Simulation summary

compound, symmetry, system, functional, remark, result, lab value
orthorhombic Ni3CoGe2Si2, No. 38, -, rMS-RPBEl, -, electronic density of states near the Fermi level (within about 0.2 eV) 0.187 states/eV per atom, -
cubic Os2Pu, No. 227, -, r²SCAN, doubtful, electronic density of states near the Fermi level (within about 0.2 eV) 1.687 states/eV per atom; near-EF spin polarization 49.37 %; max. atomic spin moment ms 4.745 Bohr magnetons, -
tetragonal InPd4Mn3, No. 139, P = 8 GPa, PBEsol+DMFT, not the ground state, maximum dynamically screened moment of a d shell in the paramagnetic state 3.875 Bohr magnetons; instantaneous d-shell moment (maximum over sites) 3.970 Bohr magnetons, -
orthorhombic CsPbBr3, Pnma, -, TPSS, doubtful: it includes the strain energy of another functional's geometry, heat of formation -1.41 eV atom⁻¹, -
monoclinic SnIn2Ni4Sb, No. 6, -, MACE-MPA-0 (machine-learned potential), -, heat of formation -0.15 eV atom⁻¹, -
Sc3Zr3VBi2, P-62m, -, r2SCAN+SOC, -, heat of formation -0.29 eV atom⁻¹, -
rhombohedral Ni2Ru6Sc3Y, No. 160, -, r²SCAN, -, electronic density of states near the Fermi level (within about 0.4 eV) 0.786 states/eV per atom, -
orthorhombic Li2Na2KRb3Te4, No. 42, -, PBEsol+D3(BJ), -, calculated band gap Eg 2.04 eV, -
V5RuGe2, P-4m2, -, GGA-PBEsol, -, mean atomic volume 12.9 Å3/atom, -
orthorhombic Cu3Pt2Co, No. 47, -, PET-OMat-S (machine-learned potential), -, Voigt–Reuss–Hill shear modulus 69.85 GPa; isotropic Young's modulus in the Voigt–Reuss–Hill (VRH) scheme 185.1 GPa; VRH Poisson's ratio 0.325; aggregate compressional wave velocity VP 4.458 km/s; isotropic aggregate VS 2.271 km/s; Debye temperature derived from elastic moduli 321.6 K, -
PuCu2Si2, I4/mmm, -, HSE06, -, magnetic moment 0.00 Bohr magnetons per atom, -
tetragonal AlScMgTe4, No. 82, -, r²SCAN, -, calculated band gap Eg 1.65 eV, -
trigonal B2PAs, No. 156, +2.4% (0001) biaxial strain, GFN1-xTB (tight binding), -, strain-induced change in total energy 17.74 meV per atom; mean in-plane stress σ∥ (positive = tensile) 8.968 GPa, -
zincite (ZnO), -, -, GGA-PBEsol, doubtful, ε(0) 10.7, "static permittivity 8.5 (wurtzite, averaged)"
InAlAs2, P3m1, on the lattice of GaAlAs2, r2SCAN0+SOC, -, calculated band gap Eg 2.21 eV, -
hexagonal Pd2IrLa3Mg3, No. 189, -, GGA-PBEsol, -, mean atomic volume 22.8 Å3/atom, -
rhombohedral Hf3WSc3N8, No. 166, -, MVS, -, electronic density of states near the Fermi level (within about 0.4 eV) 0.276 states/eV per atom, -
HfV2SiC4, P3m1, at 16 GPa, r²SCAN, -, mean atomic volume 11.2 Å3/atom, -
NbW2Ge2Si4, Fmm2, -, PET-OMAD-S (machine-learned potential), -, incompressibility 187 GPa, -
monoclinic HgAu2SiSe3Te, No. 8, -, PET-MAD-S 1.6 (machine-learned potential), doubtful: it relaxed to a cell whose proportions differ from the given one's by over 8%, softest optical mode frequency at q = 0 (negative if unstable) 30.55 cm⁻¹, -
triclinic C4H15B11Br6Si, No. 2, -, HSE06+D3, doubtful, hole eff. mass (directional harmonic avg.) 2.492 m_e, -
tetragonal PbTe3, No. 129, -, SG4, -, electronic density of states near the Fermi level (within about 0.2 eV) 0.500 states/eV per atom, -
monoclinic Bi4Sn4RbCs3, No. 8, -1.5% uniaxial deformation along [001], r²SCAN, -, lattice parameter a 29.48 Å; b lattice parameter 4.642 Å; unit-cell parameter c 7.842 Å; mass density 5.761 g/cc; mean nearest-neighbour (NN) spacing 3.281 Å; minimum distance from Rb to its nearest neighbors 3.809 Å, -
cubic BiHgBaRb, No. 216, -, TPSS, -, mean atomic volume 39.2 Å3/atom, -